{"compound": "amorphous ternary oxide containing indium and gallium in a mole ratio of 1 to 5", "system": "O atom (bonded to 3 Ga; 3.82 Å from the defect) at an O vacancy holding one H (charge +1; as H on metal; the missing O was bonded to 3 Ga; nearest metals Ga at 1.8 Å, Ga at 1.9 Å, Ga at 2.2 Å, Ga at 3.6 Å and Ga at 3.8 Å)", "method": "LAK on r2SCAN geometries", "remark": "such values missed their lab check; a learned potential made the glass", "¹⁷O quadrupole coupling constant (C_Q) [MHz]": 4.81}
{"compound": "In-Ga-Zn oxide (amorphous, 3:2:1 metal atomic ratio)", "system": "O atom (bonded to 3 In; 3.67 Å from the defect) at an O vacancy (charge +2; the missing O was bonded to 4 In; nearest metals In at 2.3 Å, In at 2.4 Å, In at 2.6 Å, In at 2.7 Å and Ga at 3.3 Å)", "method": "HSE06 on r2SCAN geometries", "remark": "such values missed their lab check; a learned potential made the glass; the structure isn't a minimum in HSE06", "¹⁷O quadrupole coupling constant (C_Q) [MHz]": 5.76}
{"compound": "In-Ga-Zn oxide (amorphous, 1:1:4 metal atomic ratio)", "system": "O atom (bonded to 3 Zn at 1.90 to 1.94 Å), non-defective cell, melt-quench realization 5", "method": "r2SCAN", "remark": "such values missed their lab check; a learned potential made the glass", "¹⁷O quadrupole coupling constant (C_Q) [MHz]": 3.64, "EFG asymmetry parameter η": 0.68}
{"compound": "amorphous Ga-Zn oxide (Ga:Zn = 1:5)", "system": "O atom (bonded to 1 Ga and 3 Zn at 1.82 to 2.11 Å), defect-free, quenched sample 6", "method": "HSE06 on r2SCAN geometries", "remark": "such values missed their lab check; a learned potential made the glass", "¹⁷O quadrupole coupling constant (C_Q) [MHz]": 2.63}
{"compound": "low-density amorphous structure of InGaZnO4 at 5.24 grams per cubic centimetre", "system": "O atom (bonded to 2 In and 1 Zn; 3.86 Å from the defect) at an O vacancy (charge +2; the missing O was bonded to 1 In, 1 Ga and 1 Zn; nearest metals Ga at 2.4 Å, In at 2.5 Å, Zn at 2.6 Å, Ga at 2.8 Å and Zn at 3.3 Å)", "method": "LAK on r2SCAN geometries", "remark": "such values missed their lab check; a learned potential made the glass", "¹⁷O quadrupole coupling constant (C_Q) [MHz]": 5.11}
{"compound": "amorphous In-Ga-Zn oxide (In:Ga:Zn = 2:1:3)", "system": "O atom (bonded to 1 In, 1 Ga and 2 Zn; 3.55 Å from the defect) at an O vacancy (charge 0; the missing O was bonded to 1 In and 3 Zn; nearest metals In at 1.4 Å, Zn at 1.9 Å, Zn at 2.0 Å, Zn at 2.2 Å and Zn at 3.2 Å)", "method": "LAK on r2SCAN geometries", "remark": "such values missed their lab check; a learned potential made the glass", "¹⁷O quadrupole coupling constant (C_Q) [MHz]": 4.31}
{"compound": "In-Ga-Zn oxide (amorphous, 2:1:1 metal atomic ratio)", "system": "O atom (neighbours Ga at 1.82 Å (which has 4 O), Zn at 2.08 Å (4 O), Zn at 2.09 Å (4 O), In at 2.26 Å (4 O); 2.1 Å from the defect) at an O vacancy (charge 0; the missing O was bonded to 1 In and 2 Ga; nearest metals In at 1.6 Å, Ga at 1.7 Å, Ga at 2.2 Å, Zn at 3.4 Å and Zn at 3.5 Å)", "method": "HSE06 on r2SCAN geometries", "remark": "such values missed their lab check; a learned potential made the glass", "¹⁷O quadrupole coupling constant (C_Q) [MHz]": 2.55, "EFG asymmetry parameter η": 0.79}
{"compound": "amorphous ternary oxide containing indium and zinc in a mole ratio of 1 to 2", "system": "O atom (bonded to 1 In and 2 Zn at 1.92 to 2.15 Å), non-defective cell, melt-quench realization 7", "method": "HSE06 on r2SCAN geometries", "remark": "such values missed their lab check; a learned potential made the glass", "¹⁷O quadrupole coupling constant (C_Q) [MHz]": 4.64}
{"compound": "amorphous ternary oxide containing indium and zinc in a mole ratio of 2 to 1", "system": "O atom (bonded to 2 In and 2 Zn; 3.80 Å from the defect) at interstitial H (charge -1; as a hydroxyl; nearest metals Zn at 2.1 Å, Zn at 2.4 Å, In at 2.7 Å, In at 2.8 Å and In at 2.9 Å)", "method": "r2SCAN", "remark": "such values missed their lab check; a learned potential made the glass; it may ionize in a larger cell; metals trap two of the electrons, and in HSE06 such forms are almost never as stable as charge +1", "¹⁷O quadrupole coupling constant (C_Q) [MHz]": 2.11, "EFG asymmetry parameter η": 0.62}
{"compound": "In-Ga-Zn oxide (amorphous, 5:1:6 metal atomic ratio)", "system": "O atom (bonded to 2 In and 3 Zn; 2.76 Å from the defect) at an O vacancy holding one H (charge -1; as H on metal; the missing O was bonded to 1 In and 2 Zn; nearest metals Zn at 1.9 Å, Zn at 2.0 Å, In at 2.4 Å, In at 2.7 Å and Zn at 2.8 Å)", "method": "HSE06 on r2SCAN geometries", "remark": "such values missed their lab check; a learned potential made the glass; metals trap two of the electrons, and in HSE06 such forms are almost never as stable as charge +1", "¹⁷O quadrupole coupling constant (C_Q) [MHz]": 2.95}
{"compound": "In-Ga-Zn oxide (amorphous, 2:3:1 metal atomic ratio)", "system": "O atom (bonded to 2 In and 1 Ga; 3.69 Å from the defect) at interstitial H (charge +1; as a hydroxyl; nearest metals Ga at 2.3 Å, Ga at 2.6 Å, In at 2.6 Å, In at 3.0 Å and Ga at 3.0 Å)", "method": "r2SCAN", "remark": "such values missed their lab check; a learned potential made the glass", "¹⁷O quadrupole coupling constant (C_Q) [MHz]": 5.46, "EFG asymmetry parameter η": 0.33}
{"compound": "In-Ga-Zn oxide (amorphous, 1:3:2 metal atomic ratio)", "system": "O atom (bonded to 2 Ga and 1 Zn; 3.72 Å from the defect) at interstitial H (charge +1; as a hydroxyl; nearest metals Ga at 2.4 Å, Zn at 2.6 Å, In at 3.0 Å, Ga at 3.1 Å and Zn at 3.3 Å)", "method": "r2SCAN", "remark": "such values missed their lab check; a learned potential made the glass", "¹⁷O quadrupole coupling constant (C_Q) [MHz]": 3.94, "EFG asymmetry parameter η": 0.53}
{"compound": "amorphous Ga-Zn oxide (Ga:Zn = 1:2)", "system": "O atom (bonded to 4 Zn; 2.56 Å from the defect) at an O vacancy holding one H (charge +1; as H on metal; the missing O was bonded to 4 Zn; nearest metals Zn at 1.7 Å, Zn at 1.9 Å, Zn at 2.1 Å, Zn at 2.4 Å and Zn at 3.4 Å)", "method": "r2SCAN", "remark": "such values missed their lab check; a learned potential made the glass", "¹⁷O quadrupole coupling constant (C_Q) [MHz]": 2.07, "EFG asymmetry parameter η": 0.77}
{"compound": "amorphous ternary oxide containing indium and gallium in a mole ratio of 2 to 1", "system": "O atom (bonded to 3 In and 1 Ga; 3.11 Å from the defect) at interstitial H (charge -1; as a hydroxyl; nearest metals In at 2.4 Å, In at 2.5 Å, In at 2.5 Å, In at 2.6 Å and Ga at 3.0 Å)", "method": "r2SCAN", "remark": "such values missed their lab check; a learned potential made the glass; metals trap two of the electrons, and in HSE06 such forms are almost never as stable as charge +1; includes a lasting rearrangement of the glass", "¹⁷O quadrupole coupling constant (C_Q) [MHz]": 4.12, "EFG asymmetry parameter η": 0.32}
{"compound": "amorphous ternary oxide containing gallium and zinc in a mole ratio of 2 to 1", "system": "O atom (bonded to 2 Ga and 1 Zn; 3.17 Å from the defect) at interstitial H (charge -1; as a hydroxyl; nearest metals Ga at 2.4 Å, Zn at 2.4 Å, Zn at 2.5 Å, Ga at 3.0 Å and Ga at 3.4 Å)", "method": "HSE06 on r2SCAN geometries", "remark": "such values missed their lab check; a learned potential made the glass; metals trap two of the electrons; includes a lasting rearrangement of the glass", "¹⁷O quadrupole coupling constant (C_Q) [MHz]": 5.34}
{"compound": "Ga2O3 with an amorphous structure", "system": "O atom (bonded to 3 Ga; 2.90 Å from the defect) at interstitial H (charge -1; as a hydroxyl; nearest metals Ga at 2.5 Å, Ga at 2.5 Å, Ga at 2.7 Å, Ga at 3.2 Å and Ga at 3.2 Å)", "method": "r2SCAN", "remark": "such values missed their lab check; a learned potential made the glass; metals trap two of the electrons", "¹⁷O quadrupole coupling constant (C_Q) [MHz]": 5.82, "EFG asymmetry parameter η": 0.22}
{"compound": "amorphous ternary oxide containing indium and gallium in a mole ratio of 3 to 1", "system": "O atom (bonded to 2 In and 2 Ga; 2.44 Å from the defect) at an O vacancy holding one H (charge +1; as H on metal; the missing O was bonded to 3 In and 1 Ga; nearest metals Ga at 2.0 Å, In at 2.1 Å, In at 2.2 Å, In at 2.4 Å and In at 3.6 Å)", "method": "LAK on r2SCAN geometries", "remark": "such values missed their lab check; a learned potential made the glass; the sign means little, as η is near 1", "¹⁷O quadrupole coupling constant (C_Q) [MHz]": 3.00}
{"compound": "In-Ga-Zn oxide (amorphous, 4:1:1 metal atomic ratio)", "system": "O atom (bonded to 3 In; 3.42 Å from the defect) at interstitial H (charge +1; as a hydroxyl; nearest metals Zn at 2.5 Å, In at 2.6 Å, In at 2.6 Å, In at 3.3 Å and Zn at 3.4 Å)", "method": "HSE06 on r2SCAN geometries", "remark": "such values missed their lab check; a learned potential made the glass", "¹⁷O quadrupole coupling constant (C_Q) [MHz]": 4.00}
{"compound": "In2O3 with an amorphous structure", "system": "O atom (bonded to 3 In; 3.14 Å from the defect) at an O vacancy holding one H (charge +1; as H on metal; the missing O was bonded to 4 In; nearest metals In at 2.0 Å, In at 2.3 Å, In at 2.4 Å, In at 2.8 Å and In at 4.0 Å)", "method": "HSE06 on r2SCAN geometries", "remark": "such values missed their lab check; a learned potential made the glass", "¹⁷O quadrupole coupling constant (C_Q) [MHz]": 5.91}
{"compound": "In-Ga-Zn oxide (amorphous, 1:1:2 metal atomic ratio)", "system": "O atom (bonded to 2 In and 2 Zn at 1.90 to 2.20 Å), non-defective cell, melt-quench realization 7", "method": "HSE06 on r2SCAN geometries", "remark": "such values missed their lab check; a learned potential made the glass", "¹⁷O quadrupole coupling constant (C_Q) [MHz]": -1.80}
{"compound": "amorphous In-Zn oxide (In:Zn = 1:5)", "system": "O atom (bonded to 1 In and 3 Zn; 2.87 Å from the defect) at an O vacancy with one H 2.2 Å away (charge -1; as H on metal; the missing O was bonded to 4 Zn; the metals nearest to the vacant site are Zn at 1.6 Å, Zn at 1.6 Å, Zn at 1.9 Å, Zn at 2.3 Å and Zn at 3.4 Å)", "method": "r2SCAN", "remark": "such values missed their lab check; a learned potential made the glass; it may ionize in a larger cell; metals trap two of the electrons, and in HSE06 such forms are almost never as stable as charge +1", "¹⁷O quadrupole coupling constant (C_Q) [MHz]": 2.99, "EFG asymmetry parameter η": 0.53}
{"compound": "In-Ga-Zn oxide (amorphous, 1:4:1 metal atomic ratio)", "system": "O atom (bonded to 1 In, 1 Ga and 1 Zn; 3.39 Å from the defect) at interstitial H (charge -1; as a hydroxyl; nearest metals Ga at 2.4 Å, In at 2.4 Å, Ga at 2.5 Å, Zn at 2.6 Å and Ga at 2.7 Å)", "method": "HSE06 on r2SCAN geometries", "remark": "such values missed their lab check; a learned potential made the glass; metals trap two of the electrons, and in HSE06 such forms are almost never as stable as charge +1", "¹⁷O quadrupole coupling constant (C_Q) [MHz]": 4.94}
{"compound": "In-Ga-Zn oxide (amorphous, 2:1:2 metal atomic ratio)", "system": "O atom (bonded to 1 In, 1 Ga and 1 Zn; 3.42 Å from the defect) at an O vacancy holding one H (charge +1; as H on metal; the missing O was bonded to 1 In and 3 Zn; nearest metals Zn at 1.9 Å, Zn at 2.3 Å, Zn at 2.5 Å, In at 2.8 Å and Zn at 3.8 Å)", "method": "r2SCAN", "remark": "such values missed their lab check; a learned potential made the glass", "¹⁷O quadrupole coupling constant (C_Q) [MHz]": 5.16, "EFG asymmetry parameter η": 0.06}
{"compound": "In-Ga-Zn oxide (amorphous, 1:3:6 metal atomic ratio)", "system": "O atom (bonded to 1 In and 3 Zn at 1.93 to 2.19 Å), non-defective cell, melt-quench realization 8", "method": "HSE06 on r2SCAN geometries", "remark": "such values missed their lab check; a learned potential made the glass", "¹⁷O quadrupole coupling constant (C_Q) [MHz]": 1.80}